DFT results

Formula & Case & Method & Remark & Core-level Hf 4f7/2 binding-energy shift (relative to the substrate's own line) [eV] & Initial-state part of the Hf 4f7/2 shift (relative to the substrate's own line) [eV] & Final-state (screening) part of the Hf 4f7/2 shift (relative to the substrate's own line) [eV] \\
\hline
hydroxylated ($\bar{1}$11) surface of monoclinic HfO$_{2}$ with 2.3 terminal and 2.3 bridging OH groups per nm² & surface Hf atom (bonded to 6 O and H, and to C of the adsorbate; 1.8 Å below the adsorbate-free surface's top heavy atom) beside the adsorbed product of the step O-H* + Hf(MeCp)2Me(OMe) → O-Hf(MeCp)Me(OMe)* + MeCpH, surface coverage 0.76 nm⁻² & r2SCAN ΔSCF on r2SCAN+rVV10 geometries & its lab check passed, but had no case like this; the product may have lower forms; less sure for a transition metal in a compound & 0.14 & 0.13 & 0.01 \\